Simulation summary

## gas-phase reaction ZrCl(NMe2)3 → Zr(NMe2)3 + Cl
a collision-limit estimate on PBE0-D3(BJ) results
remark: not checked against measurements
log10 of an upper bound on the high-pressure rate constant in s⁻¹ (200 °C): -40.4
log10 of an upper bound on the high-pressure rate constant in s⁻¹ (300 °C): -30.4
log10 of an upper bound on the high-pressure rate constant in s⁻¹ (400 °C): -23.3